DFT results

Q: What does r2SCAN, against HSE06's band edges give for magnesium at the indium position (MgIn) in InGa3N4 [Cm]?
A: The acceptor transition level relative to the valence band maximum is 0.34 eV and the deepest defect transition level, from the nearer of the VBM and CBM is 0.34 eV.

Task: estimate the r²SCAN result for CdZn3Te4 [I-42m].
Answer: magnetic moment per atom 0.0 Bohr magnetons per atom

Q: What does r2SCAN, from the Fermi surface give for ReNi [Pm-3m]?
A: The average plasma frequency ω_p is 7.08 eV.

Task: estimate the the study of a defect (r2SCAN, against HSE06's band edges) result for zinc at the gallium position (ZnGa) in Ga7BN8 [Cm].
Answer: defect formation energy E_f (E_F at midgap, most favorable chemical potentials) 1.19 eV